Mg2BaP2 in P-3m1, (10-10) in-plane biaxial strain of +1.2% by PBE => strain-induced change in total energy 2.431 meV atom⁻¹, ⟨σ_∥⟩ (tension positive) 1.272 GPa
Pb3Si3N8 in P-6 by PBEsol => cell volume per atom 13.7 Å3/atom
Ag5In3O4 in C2/m, at 6 gigapascals by PBEsol => cell volume per atom 17.0 Å3/atom
GaInSbAs in R3m by PBE => cell volume per atom 29.8 Å3/atom